Computed values

We ran PBEsol on titanium aluminum carbide (TiAlC2) (space group P4/mmm) and found that its frequency of the lowest Γ-point optical mode (negative values denote imaginary frequencies) is 215.2 1/cm.
We ran PBEsol on the Cd-Y-Pd compound CdYPd (space group P-62m) and found that its frequency of the lowest Γ-point optical mode (negative values denote imaginary frequencies) is 69.03 1/cm.
In experiments on unstrained BN (zincblende, F-43m), the electronic permittivity is 4.46 (300 K). When w-BN (space group P63mc) (+1% uniaxial strain along [1-100]) is calculated with LDA, the frequency of the lowest Γ-point optical mode (negative values denote imaginary frequencies) is 473.5 1/cm and the mean clamped-ion dielectric constant is 4.578.
We ran PBEsol on a nanosheet of ordered Sn0.5Ge0.5Se2 (isotropic in-plane strain of +2.4%) and found that its frequency of the lowest Γ-point optical mode (negative values denote imaginary frequencies) is 64.27 1/cm.
When the Ti-Nb-Ru compound TiNbRu2 (space group Fm-3m) is calculated with LDA, the frequency of the lowest Γ-point optical mode (negative values denote imaginary frequencies) is 181.6 1/cm.
We ran SevenNet-l3i5+D3(BJ) (machine-learned potential) on ordered InP0.5As0.5 (space group P-4m2) ([001], [100] shear strain component = +4.5%) and found that its frequency of the lowest Γ-point optical mode (negative values denote imaginary frequencies) is 59.94 1/cm.
We ran PET-OMat-S (machine-learned potential) on ordered HgS0.125Te0.875 (space group Pmmm) and found that its frequency of the lowest Γ-point optical mode (negative values denote imaginary frequencies) is -77.42 1/cm.
When α-cristobalite SiO2 (space group P41212) (at 6 GPa) is calculated with Vashishta (force field) (remark: doubtful: it relaxed to a cell whose proportions differ from the given one's by over 8%), the frequency of the lowest Γ-point optical mode (negative values denote imaginary frequencies) is 91.73 1/cm.